compound  symmetry  method  result
LaAu2Sb  No. 59  DFT-r2SCAN  ⟨V_Bader⟩(La) 21.6 Å³; ⟨V_Bader⟩(Au) 25.0 Å³; ⟨V_Bader⟩(Sb) 25.1 Å³
CdGaCrO4  Imma  r2SCAN+U  ⟨V_Bader⟩(Cd) 16.2 Å³; ⟨V_Bader⟩(Ga) 7.3 Å³; ⟨V_Bader⟩(Cr) 8.0 Å³; ⟨V_Bader⟩(O) 12.1 Å³
RbCaLaBr6  No. 163  r2SCAN+rVV10  ⟨V_Bader⟩(Rb) 29.8 Å³; ⟨V_Bader⟩(Ca) 13.7 Å³; ⟨V_Bader⟩(La) 21.8 Å³; ⟨V_Bader⟩(Br) 45.2 Å³
Tl3AgBe2F8  P-3m1  DFT-r2SCAN  ⟨V_Bader⟩(Tl) 26.9 Å³; ⟨V_Bader⟩(Ag) 18.2 Å³; ⟨V_Bader⟩(Be) 1.3 Å³; ⟨V_Bader⟩(F) 14.4 Å³